Calculated properties

r2SCAN on r2SCAN+rVV10 geometries predicts that a Cl atom (in C3H7Cl2Si; bonded to Si, and to Cu of the surface) of reacted Si(nPr)Cl3 (split into C3H7Cl2Si (on Cu and O) and Cl (on Cu)) on bare Cu2O(111) (coverage 0.81 per nm²) (remark: another termination may be more stable; the surface is metastable, as it has a lower form; includes a rearrangement of the slab; other products may be lower) has a Bader charge of Cl (ground state) of -0.70 e, a Bader charge of Cl (with the core hole, counting its charge) of -0.05 e and an adsorbate's gain of Bader electrons with the core hole (which overstates the charge transfer) of 0.26. r2SCAN on r2SCAN+rVV10 geometries predicts that a Cl atom (bonded to Ta; Cl-Ta 2.31 Å; one of 2 alike) of intact adsorbed TaCl5 on clean m-ZrO2(-111) (areal coverage of 0.75 per square nanometer) has a Bader charge of Cl (ground state) of -0.53 e, a Bader charge of Cl (with the core hole, counting its charge) of 0.09 e, an adsorbate's gain of Bader electrons with the core hole (which overstates the charge transfer) of 0.17 and a range of the initial-state Cl 2p3/2 shifts over the like atoms (highest less lowest) of 0.18 eV. r2SCAN on r2SCAN+rVV10 geometries gives a Cl atom (bonded to C of the surface) of reacted BCl3 (split into BCl2 (on C) and Cl (on C)) on bare diamond(100), with symmetric dimers (2×1) (areal coverage of 0.99 per square nanometer) (remark: other products may be lower) a Bader charge of Cl (ground state) of -0.25 e, a Bader charge of Cl (with the core hole, counting its charge) of 0.25 e and an adsorbate's gain of Bader electrons with the core hole (which overstates the charge transfer) of 0.44. r2SCAN on r2SCAN+rVV10 geometries predicts that a Cl atom (bonded to Mo, and to 2 Zn of the surface) of intact adsorbed MoO2Cl2 on fluorinated wurtzite ZnO(10-10) (F coverage 11.9 nm⁻²) (areal coverage of 0.75 per square nanometer) (remark: the surface is metastable, as it has a lower form; partly dissociated, with a bond stretched by over 18%; at best metastable, as a reacted form is lower; a bond of the surface opens) has a Bader charge of Cl (ground state) of -0.62 e, a Bader charge of Cl (with the core hole, counting its charge) of 0.04 e and an adsorbate's gain of Bader electrons with the core hole (which overstates the charge transfer) of 0.27. r2SCAN on r2SCAN+rVV10 geometries gives a Cl atom (in Cl3V; bonded to V) of the adsorbed product of the step O-H* + VCl4 → O-VCl3* + HCl on α-cristobalite SiO2(101) with 4.9 Q³ silanols/nm² (areal coverage of 0.61 per square nanometer) (remark: the product may have lower forms) a Bader charge of Cl (ground state) of -0.48 e, a Bader charge of Cl (with the core hole, counting its charge) of 0.11 e and an adsorbate's gain of Bader electrons with the core hole (which overstates the charge transfer) of 0.22. r2SCAN on r2SCAN+rVV10 geometries gives a Cl atom (bonded to Al) of intact adsorbed AlMe2Cl on Si(100)-(2×1):F with F–Si–Si–F dimers (areal coverage of 0.85 per square nanometer) (remark: at best metastable, as a reacted form is lower) a Bader charge of Cl (ground state) of -0.79 e, a Bader charge of Cl (with the core hole, counting its charge) of -0.04 e and an adsorbate's gain of Bader electrons with the core hole (which overstates the charge transfer) of 0.16. r2SCAN on r2SCAN+rVV10 geometries gives a Cl atom (in ClMoO2; bonded to Mo, and to Ga of the surface) of reacted MoO2Cl2 (split into ClMoO2 (on Ga and O) and Cl (on Ga)) on bare β-Ga2O3(010) (coverage 0.73 per nm²) (remark: the surface is metastable, as it has a lower form; other products may be lower) a Bader charge of Cl (ground state) of -0.56 e, a Bader charge of Cl (with the core hole, counting its charge) of 0.10 e and an adsorbate's gain of Bader electrons with the core hole (which overstates the charge transfer) of 0.30. r2SCAN on r2SCAN+rVV10 geometries gives a Cl atom (in Cl4Nb; bonded to Nb) of reacted NbCl5 (split into Cl4Nb (on Hf and O) and Cl (on Hf)) on clean m-HfO2(-111) (areal coverage of 0.76 per square nanometer) (remark: other products may be lower) a Bader charge of Cl (ground state) of -0.46 e, a Bader charge of Cl (with the core hole, counting its charge) of 0.13 e and an adsorbate's gain of Bader electrons with the core hole (which overstates the charge transfer) of 0.33. r2SCAN on r2SCAN+rVV10 geometries gives a Cl atom (in Cl3Ti; bonded to Ti; accepting an H bond from O; one of 3 alike) of the adsorbed product of the step O-H* + TiCl4 → O-TiCl3* + HCl on Si0.5Ge0.5(100) with OH and H coadsorbed at the Si and Ge sites, respectively, of every dimer, on alternate sides of the row (areal coverage of 0.82 per square nanometer) (remark: one random arrangement of the alloy; the product may have lower forms) a Bader charge of Cl (ground state) of -0.56 e and a range of the initial-state Cl 2p3/2 shifts over the like atoms (highest less lowest) of 0.17 eV.